Computed values

[B(C<sub>4</sub>H<sub>4</sub>O<sub>6</sub>)(OH)<sub>2</sub>]⁻ in aqueous solution, tetrahedral, singlet, ligand bound by 1 alcohol O and 1 carboxyl O, protonated at alcohol O and carboxyl O; ligand, in any protonation state: L-tartrate by B3LYP-D4/C-PCM with no outer waters → bond length from B to the ligand's alcohol O 1.502 Å, bond length from B to the ligand's carboxyl O 1.545 Å, shortest bond length from B to hydroxide 1.422 Å, longest bond length from B to hydroxide 1.453 Å